## Mo2Nb3 (I4/mmm), start: PBEsol
G0W0@PBEsol results
G0W0/PBEsol hot-electron lifetime at 2 eV: 13.8 fs
electron λ_inel (2 eV, G₀W₀ on PBEsol): 7.3 nm
G0W0/PBEsol hot-hole lifetime at 2 eV: 4.7 fs
hole inelastic mean free path at 2 eV (G0W0 on top of PBEsol): 1.4 nm
electron λ_inel (5 eV, G₀W₀ on PBEsol): 1.1 nm

## La2Mo3O12 (C2/c)
Boltzmann equation in r2SCAN+U results
off-diagonal share of the phonon thermal conductivity at 300 K in an r2SCAN+U BTE calculation: 32.00 %
lattice thermal conductivity anisotropy κ_max/κ_min at 300 K (r2SCAN+U, BTE): 1.36
κ_lat along the lowest-conductivity axis (T = 300 K, BTE, r²SCAN+U): 1.21 W/(m K)
mean relative phonon linewidth at 300 K (BTE, r2SCAN+U): 3.40 %
Tr(κph)/3 at 300 K from the phonon Boltzmann equation at the r2SCAN+U level: 1.37 W/(m K)